DFT results

r2SCAN+rVV10 gives bis(ethylcyclopentadienyl)ruthenium adsorbed on a full inhibitor layer of butylphosphonic acid (bound by BuPO3H2 → PC4H10O3* + ½ H2; 5.4 per nm²) on bare W(110) surface (slab cell with a surface area of 1.48 nm²) (remark: not checked against measurements) a molecular adsorption energy (negative if bound) of -0.59 eV.